DFT results

Calculations on Ga2ZnRh6Hf3 in Immm, no. 71 with r2SCAN meta-GGA yield a mean distance from Ga to its 8 nearest neighbours of 2.700 Å.
With DFT (PBEsol), we obtain for GaIn2Fe6Ti3 in Immm, no. 71 a mean distance from Ga to its 8 nearest neighbours of 2.493 Å.
Calculations on Ga2AlAg3Sc3Li3 in Imm2, no. 44 with r2SCAN meta-GGA yield a mean distance from Ga to its 8 nearest neighbours of 2.784 Å.